Calculated properties

With PBEsol, we obtain for rhombohedral CrTa4C5 in R-3m (-0.5% biaxial strain in the (10-10) plane) an electronic density of states near the Fermi level (within about 0.2 eV) of 0.361 states/eV per atom, a spin polarisation near the Fermi level of 15.18 %, a largest local magnetic moment (spin contribution) of 1.705 μ_B, an E(ε) − E(0) of 1.097 meV atom⁻¹ and a mean in-plane normal stress in the tension-positive convention of -3.263 GPa.
With PW91, we obtain for MoAg in R-3m an electronic density of states near the Fermi level (within about 0.2 eV) of 0.727 states/eV per atom.